Computed values

## scheelite-type HfSiO4 (space group I41/a)
DFT-r2SCAN results
density: 7.71 g/cm³
energy above competing phases: 71 meV/atom
cohesive energy: 7.11 eV/atom
experiment: density 7.76 g/cm³ (scheelite type)

## Ti2MnTe6 (space group P-3m1)
r2SCAN+rVV10 results
theoretical band gap: 0.00 eV

## SnKSb (space group P63mc)
the RPA on formation and cohesion (on PBEsol's orbitals) results
cohesive energy by the RPA: 2.61 eV per atom

## AlTi2Sc3Ge2 (space group Cmcm)
DFT-PBE results
energy of formation: -0.62 eV per atom

## OsSbP (space group Pmn21)
DFT-r2SCAN results
volume: 18.1 Å³ per atom

## SrRb2P4O12 (space group I-4)
DFT-HSE06 results
volume: 16.1 Å³ per atom

## AuTlSe2 (space group P4/mbm)
HSEsol results
theoretical band gap: 0.00 eV

## ReMo2MnLiO11 (space group P3)
r2SCAN+U results
largest atomic moment: 4.17 μB
magnetisation: 0.00 T
lead of parallel spins over the best other order: -4 meV per magnetic atom

## CeMgF6 (space group Fm-3m)
DFT-PBE results
theoretical least direct gap: 2.81 eV

## S3O4F6 (space group C2)
r2SCAN+D4 results
density: 2.52 g/cm³
energy above competing phases: 181 meV/atom

## RhMn2Se4 (space group Imma)
r2SCAN+rVV10 results
energy of formation: -0.69 eV per atom

## MnLi2OSe (space group I4/mmm)
DFT-r2SCAN results
net moment: 0.00 μB per atom